Computed values

* NiAs-type vanadium monosulfide (space group P6_3/mmc): HSE06 computed bandgap 0.00 eV
* Hf2TeSeS8 (space group P-1): HSE06+D3(BJ) conduction-band effective mass 0.21 m0
* cubic Sc3Au (space group Pm-3n): r2SCAN+SOC mean atomic volume 20.7 A^3/atom
* tetragonal Pt2CoAl (space group P4/mmm): HSE06 electronic density of states near the Fermi level (within about 0.2 eV) 0.313 states/eV per atom, spin polarization P close to the Fermi level -47.33 %, Hill-averaged shear modulus GH 77.50 GPa, Young's modulus (Voigt–Reuss–Hill average) 206.0 GPa, elastic stiffness constant C11 265.6 GPa, elastic stiffness constant C12 170.6 GPa
* orthorhombic ZrInSn (space group Cmcm): PBEsol formation energy per atom -0.44 eV atom⁻¹
* tetragonal ordered ZnSn0.5Ge0.5P2 (space group I-4): r2SCAN mean atomic volume 21.2 A^3/atom
* tetragonal Pd2ZnAl (space group P4/mmm): PBEsol computed bandgap 0.00 eV
* rhombohedral ordered Cd0.8Hg0.2Se (space group R3m), at p = 4 GPa: HSE06 computed direct band gap 1.083 eV
* Nb2GaAl3 (space group R-3m): r2SCAN lattice parameter a 5.127 angstrom, unit-cell parameter c 12.33 angstrom, density 5.971 g/cc, avg. NN distance rNN 2.681 angstrom, minimum distance from Al to its nearest neighbors 2.532 angstrom, maximum first-shell bond length around aluminum 2.564 angstrom
* monoclinic ordered BiSeI0.5Br0.5 (space group Pm), +1.6% uniaxial strain parallel to [001]: HSE06+D3 computed direct band gap 2.225 eV, elastic strain energy 0.782 meV per atom, uniaxial stress (+ tensile, − compressive) 0.466 GPa
* La3Au (space group P4/mmm): r2SCAN mean atomic volume 31.5 A^3/atom
* triclinic ordered In0.5Ga0.25Al0.25Sb0.5P0.5 (space group P1): r2SCAN mean atomic volume 27.0 A^3/atom